| crystal | space group | case | method | remark | result |
|---|---|---|---|---|---|
| MgCd2STe2 | I-4m2 | neutral antisite tellurium on the cadmium sublattice (TeCd), periodic cell with 30 atoms | PBE | - | total spin moment per cell 2 μB; maximum spin magnetic moment on a single atom 0.477 μB |
| GeSi5N8 | I-4 | neutral nitrogen vacancy (VN) (next to 1 Ge and 2 Si), periodic cell with 28 atoms | r2SCAN | - | total spin moment per cell 1 μB; maximum spin magnetic moment on a single atom 0.177 μB |
| Cs4F2ICl | P4/m | tellurium substitutional on chlorine (TeCl), 1 out of 4 | PBEsol | - | total spin moment per cell 1 μB |
| Cs3RbBr2I2 | R-3m | neutral I vacancy, 32-atom cell | PBEsol | - | total spin moment per cell 0.926 μB; maximum spin magnetic moment on a single atom 0.017 μB |
| 3C-carborundum | - | gallium substitutional on silicon (GaSi), 1 out of 16 | HSE06+D3(BJ) | doubtful | total spin moment per cell 1 μB |
| Hf3TiS8 | P2/m | neutral S vacancy (site 1 of 4), 24-atom cell | LDA | doubtful: the moment doesn't fit the electron count, so bands are partly filled on this k-mesh | total spin moment per cell 1.761 μB; maximum spin magnetic moment on a single atom 0.686 μB |
| InGaSSe | R3m | I substituting for Se, 1 in 7 | LDA | doubtful | total spin moment per cell 0.000 μB; maximum spin magnetic moment on a single atom 0.000 μB |
| YScNb2O8 | P2 | neutral Nb vacancy (4-fold site), 24-atom cell | SCAN | - | total spin moment per cell 5 μB; maximum spin magnetic moment on a single atom 0.918 μB |
| K2Be2AsP | P-6m2 | germanium substitutional on arsenic (GeAs), 1 out of 4 | PBEsol | doubtful: the moment doesn't fit the electron count, so bands are partly filled on this k-mesh | total spin moment per cell 0.556 μB; maximum spin magnetic moment on a single atom 0.129 μB |
| ScBi2FeO6 | R3 | chlorine substitutional on oxygen (ClO) (site 1 of 2), doped with 16.7% chlorine | rev-vdW-DF2+U | not the ground state | total spin moment per cell 4 μB; maximum spin magnetic moment on a single atom 3.715 μB |
| NiCu2 | Fm-3m | manganese substitutional on nickel (MnNi), 1 out of 8 | AM05 | doubtful: the moment doesn't fit the electron count, so bands are partly filled on this k-mesh | total spin moment per cell 3.763 μB; maximum spin magnetic moment on a single atom 3.473 μB |
| B1 rubidium chloride | - | neutral chlorine vacancy (VCl), periodic cell with 32 atoms | AM05 | doubtful | total spin moment per cell 1 μB |
| cubic spinel zinc indate | - | neutral indium vacancy (VIn), periodic cell with 28 atoms | PBE | - | total spin moment per cell 3 μB; maximum spin magnetic moment on a single atom 0.429 μB |
| Li3PS2Se2 | P-42_1m | neutral antisite lithium on the selenium sublattice (LiSe), periodic cell with 32 atoms | LDA | doubtful | total spin moment per cell 0.333 μB; maximum spin magnetic moment on a single atom 0.045 μB |
| wurtzite cadmium monosulfide | P6_3mc | neutral cadmium vacancy (VCd), periodic cell with 36 atoms | optB86b-vdW | doubtful: the moment doesn't fit the electron count, so bands are partly filled on this k-mesh | total spin moment per cell 0.500 μB; maximum spin magnetic moment on a single atom 0.070 μB |
| chromium(III) tantalate (CrTaO4) | Cmmm | neutral chromium vacancy (VCr), 24-atom simulation cell, -3% equibiaxial strain parallel to (001), a {001} plane of the underlying tetragonal lattice | PBE | - | total spin moment per cell 6 μB; maximum spin magnetic moment on a single atom 2.540 μB |
| LiGdSe2 | R-3m | neutral lithium vacancy (VLi), periodic cell with 28 atoms | r2SCAN+D4 | - | total spin moment per cell 48.07 μB; maximum spin magnetic moment on a single atom 6.980 μB |
| WMoSe4 | P-6m2 | antimony substitutional on tungsten (SbW), 1 out of 4 | r2SCAN+D3(BJ) | - | total spin moment per cell 1 μB; maximum spin magnetic moment on a single atom 0.238 μB |
| M'-yttrium orthotantalate | P2/c | chlorine substitutional on oxygen (ClO) (4-fold site), 1 out of 16 | PBE+rVV10L | - | total spin moment per cell 1 μB; maximum spin magnetic moment on a single atom 0.445 μB |
| Sn3SiO8 | R-3 | nitrogen substitutional on oxygen (NO) (next to 3 Sn), 1 out of 16 | PBE | - | total spin moment per cell 1 μB; maximum spin magnetic moment on a single atom 0.612 μB |
| PbSi2N4 | I-42d | gallium substitutional on lead (GaPb), 1 out of 4 | mBJ | doubtful | total spin moment per cell 1 μB |
| strontiofluorite (strontium difluoride) | - | indium substitutional on strontium (InSr), 1 out of 8 | LDA | - | total spin moment per cell 0.967 μB; maximum spin magnetic moment on a single atom 0.452 μB |
| GeSi2N4 | Pm | antimony substitutional on germanium (SbGe) (site 2 of 2), 1 out of 4 | revTPSS | - | total spin moment per cell 1.014 μB; maximum spin magnetic moment on a single atom 0.191 μB |
| SnGeSTe | R3m | Al substituting for Sn, 1 in 7 | PBE | - | total spin moment per cell 0.927 μB; maximum spin magnetic moment on a single atom 0.117 μB |
| W3MoO12 | P4 | tantalum substitutional on tungsten (TaW) (site 3 of 3), 1 out of 6 | PBE | doubtful: the moment doesn't fit the electron count, so bands are partly filled on this k-mesh | total spin moment per cell 0.527 μB; maximum spin magnetic moment on a single atom 0.051 μB |
| Mg2SSe | P3m1 | Sb substituting for Se, 1 in 9 | PBE | - | total spin moment per cell 1 μB; maximum spin magnetic moment on a single atom 0.258 μB |
| Ga5Al2P2As5 | Cm | neutral gallium vacancy (VGa) (site 5 of 5), periodic cell with 42 atoms | revPBE+D3(BJ) | doubtful: the moment doesn't fit the electron count, so bands are partly filled on this k-mesh | total spin moment per cell 1.222 μB; maximum spin magnetic moment on a single atom 0.143 μB |
| Zn3SSe2 | P3m1 | As substituting for S, 1 in 4 | PBE | doubtful | total spin moment per cell 0.242 μB; maximum spin magnetic moment on a single atom 0.036 μB |
| α-plumbous fluoride | Pnma | gallium substitutional on lead (GaPb), 1 out of 8 | PBEsol | - | total spin moment per cell 1 μB; maximum spin magnetic moment on a single atom 0.399 μB |
| cubic boron monoarsenide | - | neutral interstitial arsenic (As_{i}), periodic cell with 32 atoms | optB86b-vdW | doubtful: the moment doesn't fit the electron count, so bands are partly filled on this k-mesh | total spin moment per cell 0.709 μB; maximum spin magnetic moment on a single atom 0.098 μB |
| cubic zinc monosulfide | - | silver substitutional on zinc (AgZn), doped with 25% silver | PBE0 | doubtful | total spin moment per cell 0.111 μB; maximum spin magnetic moment on a single atom 0.019 μB |
| Ga2SeS | R3m | Cd substituting for Ga (next to 1 Ga and 3 S), 25% Cd | LDA | doubtful | total spin moment per cell 0.000 μB; maximum spin magnetic moment on a single atom 0.000 μB |